formula & space group & case & theory & mean linear thermal expansion from 300 K to 1600 K in dynamics under a universal potential [10⁻⁶/K] \\
\hline
CoAlSi & Pnma, orthorhombic & temperature: 1600 & PET-MAD, by classical dynamics & 11.9 \\
ZrTa$_2$B$_6$ & P6/mmm, hexagonal & temperature: 1600 & PET-MAD, by classical dynamics & 10.6 \\